Calculated properties

formula	case	method	remark	result
aqueous-phase oxidation of the silicon–germanium bond in Si(GeH3)3-GeH3 (a model cluster for SiGe) using H2O2 as the oxidant along with HF	microsolvated by 3 additional waters, 1 M etchant with its components preassociated, oxidation in a single step	ωB97M-V/SMD//B3LYP-D4	this method missed its lab check	ΔG of the reactant complex vs. separated reactants (25 °C) 24.2 kJ mol⁻¹; ΔG‡ (separated-reactant reference), Si-O and Ge-O formation with Si-Ge and O-O rupture and 4 H transfers, 25 °C 148.0 kJ mol⁻¹; product-complex free energy at 25 °C, referenced to the free reactants -387.9 kJ mol⁻¹
aqueous Si-Si bond oxidation reaction SiF3-SiH(SiH3)2 + H2O2 (cluster model of silicon)	3 extra explicit H2O, [etchant] = 1 M, multistep oxidation pathway	PBE0-D3(BJ)/SMD//B3LYP-D4	this method missed its lab check	ΔG of the reactant complex vs. separated reactants (25 °C) 33.9 kJ mol⁻¹; relative Gibbs energy of TS1 (Si-O bond forming and H transfer, 25 °C, separated reactants taken as zero) 35.4 kJ mol⁻¹; free energy of the adduct intermediate relative to the isolated reactants at 25 °C 27.5 kJ mol⁻¹; ΔG(TS2) vs. separated reactants (Si–O formation, Si–Si and O–O scission, H transfer, 25 °C) 45.3 kJ mol⁻¹; product-complex free energy at 25 °C, referenced to the free reactants -481.4 kJ mol⁻¹
aqueous-phase oxidation of Si(SiH3)F2-SiH3 (a model cluster for silicon) by HO2⁻ at the Si-Si bond	multistep oxidation, 1 extra explicit water, 1 M etchant	r2SCAN-D4/SMD//B3LYP-D4	this method missed its lab check; with so few waters the separated reactants lie too high, so the etchant seems too reactive	ΔG of the reactant complex vs. separated reactants (25 °C) 18.6 kJ mol⁻¹; free-energy difference at 25 °C (first intermediate, an adduct, minus separated reactants) 8.4 kJ mol⁻¹; ΔG(TS2) relative to separated reactants at 25 °C, Si–O forms and Si–O breaks 12.8 kJ mol⁻¹; G(INT2) − G(separated reactants), bond intact, 25 °C -5.5 kJ mol⁻¹; Gibbs energy of the third transition state relative to the separated reactants (Si-O forms and Si-O breaks, 25 °C) 0.3 kJ/mol; relative free energy ΔG of the adduct INT3 at 25 °C with the separated reactants as reference -62.0 kJ mol⁻¹
the aqueous cleavage of the Si-Si bond of SiH3-SiH3 (a cluster model of silicon) by HF	6 further explicit waters, etchant at 1 mol/L, associative path	r2SCAN-D4/SMD//B3LYP-D4	this method missed its lab check	ΔG of the reactant complex vs. separated reactants (25 °C) 29.6 kJ mol⁻¹; Gibbs energy of activation Δ‡G for TS1 measured from the isolated reactants (formation of the Si-F bond, 25 °C) 78.7 kJ mol⁻¹; free energy of the adduct intermediate relative to the isolated reactants at 25 °C 67.0 kJ mol⁻¹; ΔG(TS2) vs. separated reactants (Si–Si cleavage, 2 H transfers, 25 °C) 96.3 kJ mol⁻¹; product-complex free energy at 25 °C, referenced to the free reactants -41.2 kJ mol⁻¹
the aqueous cleavage of the Si-N bond of Si(CH2SiH3)(OH)2-NHSiH3 (a cluster model of SiCN) by water (helped by NH3)	3 further explicit waters, etchant at 1 mol/L, associative path	PBE0-D3(BJ)/SMD//B3LYP-D4	this method missed its lab check	ΔG of the reactant complex vs. separated reactants (25 °C) 11.6 kJ mol⁻¹; relative Gibbs energy of TS1 (Si-O bond forming and H transfer, 25 °C, separated reactants taken as zero) 63.6 kJ mol⁻¹; free-energy difference at 25 °C (first intermediate, an adduct, minus separated reactants) 58.8 kJ mol⁻¹; Gibbs free energy of the second transition state (H transfer) relative to the separated reactants at 25 °C 67.8 kJ mol⁻¹; free energy of intermediate 2 (an adduct) with respect to the isolated reactants at 25 °C 38.4 kJ mol⁻¹; product-complex free energy at 25 °C, referenced to the free reactants -22.0 kJ mol⁻¹
Ge-Ge bond oxidation of Ge(GeH3)3-GeH3 (germanium cluster model) by H2O2 with NH3 in aqueous solution	microsolvated by 3 additional waters, 1 M etchant with its components preassociated, oxidation in a single step	r2SCAN-D4/SMD//B3LYP-D4	this method missed its lab check	ΔG of the reactant complex vs. separated reactants (25 °C) 26.4 kJ mol⁻¹; free-energy barrier relative to infinitely separated reactants, 2 Ge-O bonds form, Ge-Ge breaks, O-O breaks, H transfer, 25 °C 91.9 kJ mol⁻¹; product-complex free energy at 25 °C, referenced to the free reactants -303.2 kJ mol⁻¹
H3O⁺-assisted cleavage of the Si-Si bond in the silicon model cluster SiHF2-SiH3 by HF in water	associative reaction path, 1 M etchant as a preformed complex, 3 added explicit waters	ωB97M-V/C-PCM//B3LYP-D4	this method missed its lab check	ΔG of the reactant complex vs. separated reactants (25 °C) 47.0 kJ mol⁻¹; Gibbs energy of activation Δ‡G for TS1 measured from the isolated reactants (formation of the Si-F bond, 25 °C) 51.8 kJ mol⁻¹; free energy of the adduct intermediate relative to the isolated reactants at 25 °C 59.7 kJ mol⁻¹; Gibbs free energy of TS2 (Si–Si cleavage and H transfer) relative to the separated reactants at 25 °C 138.1 kJ mol⁻¹; product-complex free energy at 25 °C, referenced to the free reactants -76.9 kJ mol⁻¹
the aqueous cleavage of the Ge-Si bond of Ge(OH)3-SiH3 (a cluster model of SiGe) by HF	3 further explicit waters, etchant at 1 mol/L, associative path	LC-ωPBE-D3(BJ)/SMD//B3LYP-D4	this method missed its lab check	ΔG of the reactant complex vs. separated reactants (25 °C) 17.2 kJ mol⁻¹
aqueous MoO2(OH)-OMoO2OH + OH⁻ reaction (Mo–O cleavage, MoO3 cluster model)	1 M etchant, +6 explicit H2O, hydrolytic cleavage	LC-ωPBE-D3(BJ)/SMD//B3LYP-D4	this method missed its lab check; includes the metal's uptake of water; the metal may hold too few waters; forms with a further bridge, which can be much lower, were left out	ΔG of the reactant complex vs. separated reactants (25 °C) -96.9 kJ mol⁻¹; Gibbs free energy of activation for Mo–O bond cleavage at 25 °C relative to the separated reactants -60.6 kJ mol⁻¹; product-complex free energy at 25 °C, referenced to the free reactants -79.1 kJ mol⁻¹
the aqueous cleavage of the Mo-N bond of MoO2(OH)-NHMoO2OH (a cluster model of the oxidised surface of a nitride of Mo) by water	3 further explicit waters, in pure water, hydrolysis	r2SCAN-D4/SMD//B3LYP-D4	this method missed its lab check; includes the metal's uptake of water; the metal may hold too few waters; forms with a further bridge, which can be much lower, were left out	ΔG of the reactant complex vs. separated reactants (25 °C) -28.0 kJ mol⁻¹; Gibbs free energy of activation for Mo–N bond cleavage at 25 °C relative to the separated reactants -21.2 kJ mol⁻¹; product-complex free energy at 25 °C, referenced to the free reactants -93.2 kJ mol⁻¹
Si–O bond cleavage at SiF2-O in the SiF2O(SiH2O) ring (a cluster model of strained SiO2) by H3PO4 in aqueous solution	associative pathway, 3 additional explicit waters, etchant concentration 1 mol/L	r2SCAN-D4/SMD//B3LYP-D4	this method missed its lab check	ΔG of the reactant complex vs. separated reactants (25 °C) 17.3 kJ mol⁻¹; free-energy difference at 25 °C (first intermediate, an adduct, minus separated reactants) -17.6 kJ mol⁻¹; G_rel of the 2nd TS (2 H transfers, T = 25 °C, zero at isolated reactants) -20.8 kJ mol⁻¹; free energy of intermediate 2 (an adduct) with respect to the isolated reactants at 25 °C -38.0 kJ mol⁻¹; G(TS3) − ΣG(isolated reactants) for Si–O bond making with H transfer at 25 °C 9.7 kJ mol⁻¹; relative free energy ΔG of the adduct INT3 at 25 °C with the separated reactants as reference -24.9 kJ mol⁻¹
aqueous oxidation of an edge Si(OH)F-Si linkage in an H-terminated 10-atom Si cluster that represents the (100) surface, by H2O2 in the presence of HCl	stepwise oxidation mechanism, with 3 additional explicit waters, etchant as a preformed complex at 1 M	PBE0-D3(BJ)/SMD//B3LYP-D4	this method missed its lab check	ΔG of the reactant complex vs. separated reactants (25 °C) 9.3 kJ mol⁻¹; free energy of the adduct intermediate relative to the isolated reactants at 25 °C 58.7 kJ mol⁻¹; TS2 free energy at 25 °C referenced to infinitely separated reactants (Si-O bond making, Si-Si and O-O bond breaking, 2 H transfers) 64.9 kJ mol⁻¹; product-complex free energy at 25 °C, referenced to the free reactants -498.1 kJ mol⁻¹
aqueous H2SO5 oxidation of Si–H in Si(OSiH3)2(SiH3)-H, a native-oxide-on-silicon cluster model	stepwise oxidation mechanism, with 3 additional explicit waters, etchant as a preformed complex at 1 M	LC-ωPBE-D3(BJ)/SMD//B3LYP-D4	this method missed its lab check	ΔG of the reactant complex vs. separated reactants (25 °C) 30.2 kJ mol⁻¹; free energy of TS1 with respect to the isolated reactants at 25 °C (Si–O formation with 3 H transfers) 81.9 kJ mol⁻¹; relative Gibbs free energy of transition state 2 vs. separated reactants, H–O bond forming, Si–H and O–O bonds breaking and 3 H transfers, at 25 °C 129.1 kJ mol⁻¹; product-complex free energy at 25 °C, referenced to the free reactants -447.5 kJ mol⁻¹
breaking of the Si-N bond of Si(SiH3)3-NHSiH3 by HF in water (silicon-rich nitride cluster model)	associative pathway, 3 additional explicit waters, etchant concentration 1 mol/L	LC-ωPBE-D3(BJ)/SMD//B3LYP-D4	this method missed its lab check	ΔG of the reactant complex vs. separated reactants (25 °C) 25.9 kJ mol⁻¹; Gibbs energy of activation Δ‡G for TS1 measured from the isolated reactants (formation of the Si-F bond, 25 °C) 58.4 kJ mol⁻¹; free energy of the adduct intermediate relative to the isolated reactants at 25 °C 6.3 kJ mol⁻¹; product-complex free energy at 25 °C, referenced to the free reactants -0.7 kJ mol⁻¹
the aqueous oxidation of the Ge-H bond of Ge(GeH3)(SiH3)2-H (a cluster model of SiGe) by HO2⁻	3 further explicit waters, etchant at 1 mol/L, one-step oxidation	PBE0-D3(BJ)/SMD//B3LYP-D4	this method missed its lab check	ΔG of the reactant complex vs. separated reactants (25 °C) 17.5 kJ mol⁻¹; Gibbs free energy of the transition state (Ge–O and H–O formation, Ge–H and O–O cleavage) relative to the separated reactants at 25 °C 104.4 kJ mol⁻¹; product-complex free energy at 25 °C, referenced to the free reactants -330.1 kJ mol⁻¹
aqueous etch step in which water, assisted by HF, cleaves the Si-Si bond of the Si cluster model Si(SiH3)(OH)2-SiH3	3 more waters included explicitly, 1 mol dm⁻³ etchant, proceeds directly with no adduct	DLPNO-CCSD(T)/CBS//B3LYP-D4 plus ωB97M-V/SMD solvation	this method missed its lab check	ΔG of the reactant complex vs. separated reactants (25 °C) 22.3 kJ mol⁻¹
the aqueous cleavage of the Sc-O bond of ScF2(H2O)-OSc(OH)2(H2O) (a cluster model of Sc2O3) by acid hydrolysis with H3O⁺	3 further explicit waters, etchant at 1 mol/L, hydrolysis	ωB97M-V/C-PCM//B3LYP-D4	this method missed its lab check; includes the metal's uptake of water; the metal may hold too few waters; forms with a further bridge, which can be much lower, were left out	ΔG of the reactant complex vs. separated reactants (25 °C) -173.9 kJ mol⁻¹; Gibbs free energy of activation for Sc–O bond cleavage at 25 °C relative to the separated reactants -114.0 kJ mol⁻¹
reaction in which HCl cleaves the Ge–N bond of GeF3-NH2, a model fragment of an oxidised germanium nitride surface, in an aqueous medium	associative reaction path, 1 M etchant as a preformed complex, 3 added explicit waters	ωB97M-V/SMD//B3LYP-D4	this method missed its lab check	ΔG of the reactant complex vs. separated reactants (25 °C) 28.0 kJ mol⁻¹; free-energy difference at 25 °C (first intermediate, an adduct, minus separated reactants) -19.5 kJ mol⁻¹; free energy of intermediate 2 (an adduct) with respect to the isolated reactants at 25 °C -46.3 kJ mol⁻¹; ΔG‡ for Ge-O bond formation via TS3 measured from the separated reactants at 25 °C -43.0 kJ mol⁻¹; relative free energy ΔG of the adduct INT3 at 25 °C with the separated reactants as reference -90.9 kJ mol⁻¹; TS4 free energy relative to the separate reactants at 25 °C (Ge-N breaks, 3 H transfers) -5.1 kJ mol⁻¹
attack of H3PO4(aq) that breaks the Si–N bond of Si(OH)3-NHSiH3 (a cluster representing silicon nitride)	etchant 1 mol dm⁻³, 1 additional explicit solvent water, associative mechanism	LC-ωPBE-D3(BJ)/SMD//B3LYP-D4	this method missed its lab check	ΔG of the reactant complex vs. separated reactants (25 °C) 13.9 kJ mol⁻¹; Gibbs energy of activation Δ‡G for TS1 measured from the isolated reactants (formation of the Si-O bond, 25 °C) 34.8 kJ mol⁻¹; free energy of the adduct intermediate relative to the isolated reactants at 25 °C -8.1 kJ mol⁻¹; ΔG‡(TS2) with respect to the separated reactants for Si–N bond scission at 25 °C 14.8 kJ mol⁻¹; product-complex free energy at 25 °C, referenced to the free reactants -40.2 kJ mol⁻¹
the aqueous cleavage of the Si-N bond of Si(NHSiH3)3-NH2 (a cluster model of silicon nitride) by NH2O⁻	3 further explicit waters, etchant at 1 mol/L, associative path	r2SCAN-D4/SMD//B3LYP-D4	this method missed its lab check	ΔG of the reactant complex vs. separated reactants (25 °C) 6.2 kJ mol⁻¹; relative Gibbs energy of TS1 (Si-O bond forming and H transfer, 25 °C, separated reactants taken as zero) 55.0 kJ mol⁻¹; free-energy difference at 25 °C (first intermediate, an adduct, minus separated reactants) 25.6 kJ mol⁻¹; Gibbs free energy of the second transition state (H transfer) relative to the separated reactants at 25 °C 28.8 kJ mol⁻¹; free energy of intermediate 2 (an adduct) with respect to the isolated reactants at 25 °C -1.3 kJ mol⁻¹
reaction of the F⁻ anion with MoO2(OH)–OMoO2OH (model compound for MoO3) that cleaves the Mo–O linkage in water	no additional explicit H2O molecules, 1 mol/L etchant, path in which the incoming group first binds to the metal	ωB97M-V/SMD//B3LYP-D4	this method missed its lab check; includes the metal's uptake of water; the metal may hold too few waters; with so few waters the separated reactants lie too high, so the etchant seems too reactive; forms with a further bridge, which can be much lower, were left out	ΔG of the reactant complex vs. separated reactants (25 °C) -86.4 kJ mol⁻¹; relative Gibbs energy of TS1 (Mo-F bond forming and H transfer, 25 °C, separated reactants taken as zero) -72.9 kJ mol⁻¹; intermediate free energy referenced to the free reactants (bond not yet broken, entering group other than water bonded to the metal, 25 °C) -101.7 kJ mol⁻¹; product-complex free energy at 25 °C, referenced to the free reactants -91.3 kJ mol⁻¹
the aqueous oxidation of the Si-Si bond of SiH-Si at a corner of a ten-atom cage cut from silicon and capped with H, as on a (111) face (a cluster model of silicon) by H2O2 with HCl	3 further explicit waters, etchant at 1 mol/L, its parts already together, one-step oxidation	ωB97M-V/C-PCM//B3LYP-D4	this method missed its lab check	ΔG of the reactant complex vs. separated reactants (25 °C) 35.0 kJ mol⁻¹; ΔG‡ relative to separated reactants for 2 Si-O bonds forming, Si-Si bond breaking, O-O bond breaking and 2 H transfers, 25 °C 141.5 kJ mol⁻¹; product-complex free energy at 25 °C, referenced to the free reactants -441.8 kJ mol⁻¹
aqueous cleavage of the Si-P bond of SiH2(OH)-PH2 (a cluster model of phosphorus-doped silicon) by water (helped by NH3)	associative pathway, 3 additional explicit waters, etchant concentration 1 mol/L	ωB97M-V/SMD//B3LYP-D4	this method missed its lab check	ΔG of the reactant complex vs. separated reactants (25 °C) 20.2 kJ mol⁻¹; relative Gibbs energy of TS1 (Si-O bond forming and H transfer, 25 °C, separated reactants taken as zero) 52.0 kJ mol⁻¹; free-energy difference at 25 °C (first intermediate, an adduct, minus separated reactants) 39.1 kJ mol⁻¹; ΔG‡(TS2) with respect to the separated reactants for Si–P bond scission at 25 °C 41.9 kJ mol⁻¹; ΔG of the second intermediate vs. separated reactants (bond broken, new group bound to the center, 25 °C) 13.3 kJ mol⁻¹; Gibbs free energy of TS3 (H transfer) relative to the separated reactants at 25 °C 22.9 kJ mol⁻¹
Si(OH)3-Ge(GeH3)3 + HO2⁻ reaction in aqueous solution (Si–Ge bond oxidation, SiGe cluster model)	3 extra explicit H2O, [etchant] = 1 M, multistep oxidation pathway	ωB97M-V/SMD//B3LYP-D4	this method missed its lab check; a structure keeps a stray imaginary mode	ΔG of the reactant complex vs. separated reactants (25 °C) -20.3 kJ mol⁻¹
acidic Si–O hydrolysis (cluster: Si(GeH3)3-OH, model for: SiGe, etchant: aq. H3O⁺)	associative pathway, 3 additional explicit waters, etchant concentration 1 mol/L	r2SCAN-D4/SMD//B3LYP-D4	this method missed its lab check; probably too high, as the hydronium must stay beside the bond	ΔG of the reactant complex vs. separated reactants (25 °C) 28.1 kJ mol⁻¹; free energy of the adduct intermediate relative to the isolated reactants at 25 °C 71.3 kJ mol⁻¹; product-complex free energy at 25 °C, referenced to the free reactants 23.6 kJ mol⁻¹
aqueous cleavage of the Si-C bond of Si(OH)2F-CH2SiH3 (a cluster model of SiC or SiCO) by water (helped by NH3)	associative pathway, 3 additional explicit waters, etchant concentration 1 mol/L	LC-ωPBE-D3(BJ)/SMD//B3LYP-D4	this method missed its lab check	ΔG of the reactant complex vs. separated reactants (25 °C) 11.8 kJ mol⁻¹; relative Gibbs energy of TS1 (Si-O bond forming and H transfer, 25 °C, separated reactants taken as zero) 47.9 kJ mol⁻¹; free energy of the adduct intermediate relative to the isolated reactants at 25 °C 28.7 kJ mol⁻¹; G(TS2) − ΣG(isolated reactants) for Si–C bond breaking with H transfer at 25 °C 137.2 kJ mol⁻¹; product-complex free energy at 25 °C, referenced to the free reactants -69.7 kJ mol⁻¹
reaction of F⁻ in water that breaks the Si-O bond of SiH(CH3)2-OSiH3 (cluster model of a silylated oxide or low-k film)	associative pathway, 3 additional explicit waters, etchant concentration 1 mol/L	DLPNO-CCSD(T)/CBS//B3LYP-D4 plus ωB97M-V/SMD solvation	this method missed its lab check	ΔG of the reactant complex vs. separated reactants (25 °C) 42.0 kJ mol⁻¹; Gibbs energy of activation Δ‡G for TS1 measured from the isolated reactants (formation of the Si-F bond, 25 °C) 61.5 kJ mol⁻¹; free energy of the adduct intermediate relative to the isolated reactants at 25 °C 59.4 kJ mol⁻¹; ΔG‡(TS2) with respect to the separated reactants for Si–O bond scission at 25 °C 73.9 kJ mol⁻¹; product-complex free energy at 25 °C, referenced to the free reactants 58.5 kJ mol⁻¹
hydrolytic Si–N scission by the acid H3O⁺(aq) in a SiF3-N(SiH3)2 cluster representing silicon nitride	no further explicit waters, etchant at 1 mol/L, associative path	DLPNO-CCSD(T)/CBS//B3LYP-D4 plus ωB97M-V/SMD solvation	this method missed its lab check; with so few waters the separated reactants lie too high, so the etchant seems too reactive	ΔG of the reactant complex vs. separated reactants (25 °C) 32.3 kJ mol⁻¹; Gibbs energy of activation Δ‡G for TS1 measured from the isolated reactants (formation of the Si-O bond, 25 °C) 52.7 kJ mol⁻¹; free energy of the adduct intermediate relative to the isolated reactants at 25 °C 21.6 kJ mol⁻¹; Gibbs free energy of TS2 (Si–N bond cleavage with H transfer) relative to the separated reactants at 25 °C 96.0 kJ mol⁻¹; product-complex free energy at 25 °C, referenced to the free reactants -45.4 kJ mol⁻¹
Ge-H bond breaking of GeH2(SiH3)-H, modeling SiGe, by water with the help of H3PO4 in aqueous medium	3 more waters included explicitly, 1 mol dm⁻³ etchant, proceeds directly with no adduct	ωB97M-V/SMD//B3LYP-D4	this method missed its lab check	ΔG of the reactant complex vs. separated reactants (25 °C) 27.4 kJ mol⁻¹; activation free energy ΔG‡ for Ge–H scission with Ge–O bond formation and 2 H transfers at 25 °C (referenced to infinitely separated reactants) 156.4 kJ mol⁻¹; product-complex free energy at 25 °C, referenced to the free reactants 32.3 kJ mol⁻¹
Si-C bond rupture in the SiF3-CH2F model cluster by HF(aq), representing a pristine or plasma-processed low-k film	associative pathway, 3 additional explicit waters, etchant concentration 1 mol/L	PBE0-D3(BJ)/SMD//B3LYP-D4	this method missed its lab check	ΔG of the reactant complex vs. separated reactants (25 °C) 32.0 kJ mol⁻¹; Gibbs energy of the first transition state relative to the separated reactants (Si-F forms, Si-O forms and H transfer, 25 °C) 72.0 kJ/mol; free energy of the adduct intermediate relative to the isolated reactants at 25 °C 32.1 kJ mol⁻¹; G(TS2) − ΣG(isolated reactants) for Si–C bond breaking with H transfer at 25 °C 128.0 kJ mol⁻¹; product-complex free energy at 25 °C, referenced to the free reactants -98.3 kJ mol⁻¹
Si-Si cleavage by HF2⁻(aq) in silicon modeled as the SiH3-SiH3 cluster	6 more waters included explicitly, 1 mol dm⁻³ etchant, proceeds directly with no adduct	ωB97M-V/SMD//B3LYP-D4	this method missed its lab check	ΔG of the reactant complex vs. separated reactants (25 °C) 32.2 kJ mol⁻¹; ΔG‡ relative to separated reactants (Si-F forming, Si-Si breaking, 2 H transfers, 25 °C) 103.9 kJ mol⁻¹; product-complex free energy at 25 °C, referenced to the free reactants -74.4 kJ mol⁻¹
Si–Sb bond breaking in the Sb-doped Si model cluster SiF3–SbH2 by HF2⁻ in water	associative pathway, 3 additional explicit waters, etchant concentration 1 mol/L	ωB97M-V/C-PCM//B3LYP-D4	this method missed its lab check	ΔG of the reactant complex vs. separated reactants (25 °C) 27.5 kJ mol⁻¹; Gibbs energy of activation Δ‡G for TS1 measured from the isolated reactants (formation of the Si-F bond, 25 °C) 28.2 kJ mol⁻¹; free-energy difference at 25 °C (first intermediate, an adduct, minus separated reactants) -12.7 kJ mol⁻¹; Gibbs energy change from the separated reactants to transition state 2 (formation of the Si–F bond accompanied by hydrogen transfer) at 25 °C 4.9 kJ mol⁻¹; free energy of intermediate 2 (an adduct) with respect to the isolated reactants at 25 °C -5.5 kJ mol⁻¹; Gibbs energy at 25 °C of the third reaction intermediate (bond broken, new group bonded to the center) minus that of the separated reactants -23.0 kJ mol⁻¹